Calculated properties

crystal  space group  case  theory  remark  result
V2MoPd  P4/mmm  (110) surface, thickness t = 6.5 Å  DFT (PBEsol)  -  electron work function 4.7 eV
Ag8Al3  C2/m  -  DFT (PBEsol)  -  DOS within ~0.4 eV of E_F 0.267 states/eV per atom
RbScO2  -  film, in (110) orientation,, ~10 Å thick, indexed on the ordered crystal's axes, outermost Rb replaced by Cs  HISS  -  CBM depth below vacuum 1.0 eV
TaNbRu4Rh2  P4/mmm  -  r2SCAN meta-GGA  -  DOS within ~0.4 eV of E_F 0.904 states/eV per atom
fcc cobalt metal  -  Re_Co, 1-in-27 replacement  TASK  -  DOS within ~0.4 eV of E_F 0.903 states/eV per atom; spin polarization near E_F -60.67 %; net spin magnetic moment per cell 48.09 Bohr magnetons; largest atomic spin magnetic moment 1.888 Bohr magnetons
HfZrCTe  P6_3mc  -  DFT (PBEsol)  -  DOS within ~0.4 eV of E_F 0.255 states/eV per atom
Co3PdNi2  P3m1  (11-20) surface, 7.6 Å film  r2SCAN meta-GGA  -  DOS within ~0.2 eV of E_F 0.853 states/eV per atom; spin polarization near E_F -63.78 %; largest atomic spin magnetic moment 2.149 Bohr magnetons
YScIn2N4  P2/m  Ti_Sc, 1-in-4 replacement  DFT (PBEsol)  doubtful: the moment doesn't fit the electron count, so bands are partly filled on this k-mesh  net spin magnetic moment per cell 0.669 Bohr magnetons; largest atomic spin magnetic moment 0.331 Bohr magnetons
Y5PdTe4  -  (110) film, about 13 Å thick (on the ordered crystal's own axes), with S for the outermost Te  DFT (PBEsol)  -  electron work function 3.0 eV
Mg2LaPrPt2In6  Pmm2  -  DFT (PBEsol)  -  DOS within ~0.4 eV of E_F 0.713 states/eV per atom; spin polarization near E_F 65.69 %; largest atomic spin magnetic moment 2.129 Bohr magnetons; formation energy referenced to the Pmma phases of MgLaPtIn3 and MgPrPtIn3 -1.055 meV/atom
Zr2Co2Al  Immm  (010) surface, thickness t = 10.4 Å  r2SCAN meta-GGA  -  surface energy 2.2 J m-2
Pt2S2SeTe  Cm  neutral Se vacancy (site 1 of 2), 36-atom cell  rVV10  -  DOS within ~0.4 eV of E_F 0.318 states/eV per atom
Na2CaSnBr6  R3  Li_Na (site 2 of 2), 1-in-6 replacement  PBEsol+D3(BJ)  -  substitution energy 0.0 eV
Hf4NbC2N3  Cm  Cl_C (site 1 of 2), 1-in-6 replacement  r2SCAN meta-GGA  -  DOS within ~0.4 eV of E_F 0.311 states/eV per atom
Pb3Sn3SeTe5  P2/m  Vac_Sn^0 (next to 1 Se and 5 Te), relative to the pure elements, supercell of 24 atoms  r2SCAN+rVV10  doubtful: it includes the strain energy of another functional's geometry  formation energy E_f 0.9 eV
BiTeSe4  P2/m  two-dimensional (2D) nanosheet, 2 ML  mTASK  -  calculated VBM–CBM gap 0.0 eV